Calculated properties

- CdI2-type platinum diselenide, 2D form, N = 2 layers: PBE+D3(BJ) mean distance to the nearest neighbour 2.518 Å, height between the outermost atoms 7.607 Å, mean spacing of the layers 4.978 Å
- Li2ZnSi3 (P3m1): SevenNet-l3i5 (machine-learned potential) formation energy -0.1 eV per atom
- Sn3Ge2Pb (Imm2): DFT (PBEsol) volume 31 Å³ per atom
- thortveitite (Sc2Si2O7) (C2/m): HSEsol calculated band gap 6.4 eV